{"compound": "Zn3SiS", "space_group": "P3m1", "method": "LDA", "electronic density of states near the Fermi level (within about 0.2 eV) [states/eV per atom]": 0.165}
{"compound": "A-La2O3", "method": "PBEsol", "remark": "doubtful", "average electron effective mass [m_e]": 1.28}